According to PET-OMat-S (machine-learned potential), Sr3SeTe2 in Immm has an E_f of -1.8 eV/atom.
According to HSE06, ZrHf2CN2 in Imm2 (remark: doubtful: it includes the strain energy of another functional's geometry) has an E_f of -1.6 eV/atom.
According to PBEsol, Rb2BaMgSb2 in P-4m2 has an E_f of -0.6 eV/atom.
According to SevenNet-l3i5 (machine-learned potential), LaAlCN2O2 in P3m1 has an E_f of -1.6 eV/atom.
At the r2SCAN level, LiYRhP in F-43m shows an E_f of -0.8 eV/atom.
At the PET-OMat-S (machine-learned potential) level, V8Rh in I4/mmm shows an E_f of -0.2 eV/atom.
At the HSE06 level, LiSr2LaSe4 in P2/m shows an E_f of -2.1 eV/atom.
According to BEEF-vdW, MgTaN2 in R-3m has an E_f of -1.0 eV/atom.
At the HSE06 level, Hg2SnGeP4 in I-4 shows an E_f of 0.0 eV/atom.
At the HSE06 level, ZrNbGe2Sb2 in P4mm shows an E_f of -0.6 eV/atom.
At the PBEsol level, MnPd3O6 in Cmmm shows an E_f of -0.8 eV/atom.
According to r2SCAN, CsCdInBr2Cl4 in C2 has an E_f of -1.6 eV/atom.
According to r2SCAN, LiScNiPb in F-43m has an E_f of -0.5 eV/atom.
According to HSE06, Hf2Nb2VN5 in P3m1 (remark: doubtful: it includes the strain energy of another functional's geometry) has an E_f of -1.2 eV/atom.
According to MS-PBEl, PdSe2F in C2221 has an E_f of -0.5 eV/atom.
According to optB88-vdW, TiNbGe in I4/mmm has an E_f of -0.5 eV/atom.
At the SG4 level, CdY4Zn2Al in R-3m shows an E_f of -0.4 eV/atom.
According to LDA, BiSbAlS4I in Cm (remark: doubtful: it includes the strain energy of another functional's geometry) has an E_f of -0.7 eV/atom.
According to PBEsol, Mg2Sn4S5Se in Pmm2 has an E_f of -0.7 eV/atom.
At the r2SCAN level, TiTa2Nb3N6 in P3m1 shows an E_f of -1.4 eV/atom.
According to r2SCAN+D3(BJ)-ATM, Cu2InGaSe4 in I-42m has an E_f of -0.6 eV/atom.
At the HSE06 level, Ti2Ta5Hf in I4/mmm shows an E_f of 0.2 eV/atom.
According to PBEsol, In4PAs2Sb in P-4m2 has an E_f of -0.1 eV/atom.
At the HSE06 level, TiAuAl in P-6m2 shows an E_f of -0.5 eV/atom.
At the PET-OMat-S (machine-learned potential) level, InAl4N2P3 in R3m shows an E_f of -0.5 eV/atom.
According to optB88-vdW, Sn2WS5Se in P3m1 has an E_f of -0.5 eV/atom.
According to PET-OMAD-S (machine-learned potential), BeCd4SSe4 in Imm2 has an E_f of -0.6 eV/atom.
At the r2SCAN+SOC level, Hf2WTiSi4 in Pmm2 (remark: doubtful: it includes the strain energy of another functional's geometry) shows an E_f of -0.3 eV/atom.
At the r2SCAN level, normal spinel magnesium orthotitanate shows an E_f of -3.2 eV/atom. As measured, it has a formation enthalpy of -2164 kJ/mol (298 K).
According to WC, NbNi6Ga in P4/mmm (remark: doubtful: it includes the strain energy of another functional's geometry) has an E_f of -0.4 eV/atom.
According to HSE06, MgAgGaSe3 in Cm has an E_f of -0.8 eV/atom.
According to r2SCAN, Ba3Zn2P4 in C2/m has an E_f of -1.0 eV/atom.